PBE+D3(BJ) run on monoclinic ordered Mg0.5Zn0.5Cl2 [P2/m] finished: mean distance from the Zn site to its 6 nearest neighbours = 2.476 Å